Computed values

Calculations on a free-standing ZrO2 slab (parent phase: monoclinic P21/c, orientation: (001), cation layers: 6) (1 Ge (on Zr) per 54 Å² 2×1 cell, clean faces, dopants at the film centre) with one-shot HSE06 on r²SCAN+rVV10 orbitals and geometries (remark: not checked against measurements; the doped film is only metastable) yield an energy to incorporate germanium from rutile-structured GeO2 while expelling monoclinic ZrO2 of 0.613 eV per Ge.

With r²SCAN+rVV10, we obtain for a free-standing Hf0.5Zr0.5O2 slab (parent phase: monoclinic P21/c, orientation: (111), cation layers: 6) (Hf and Zr in alternate planes, bare, doped with 1 Ge for Hf per 49 Å² cell, dopants in the second cation layer) (remark: not checked against measurements) an energy to incorporate germanium from rutile-structured GeO2 while expelling monoclinic HfO2 of 0.720 eV per Ge and a change in vacuum-level discontinuity on dopant incorporation (surface near the dopants minus remote surface) of 0.14 eV.